PBE+D3(BJ) run on MoSeTe [P2_1/m], 2D sheet, 2 layers finished: work function φ = 4.64 eV
LDA run on Ag2CuAl2(010) slab [Immm], 5.9 Å film (remark: doubtful: it includes the strain energy of another functional's geometry) finished: surface energy per unit area = 1.42 J m-2
PBE run on Ga5AlP3As3 [Pm], neutral arsenic-site vacancy (site 2 of 3), 24-atom cell finished: mean outward displacement of first-shell atoms from the defect site = -0.174 angstrom, maximum host-atom displacement = 0.596 angstrom
r2SCAN run on Ga2Al2SnO8 [C2/m], neutral aluminum-site vacancy, 39-atom cell, from the pure elements finished: energy of formation = 13.13 eV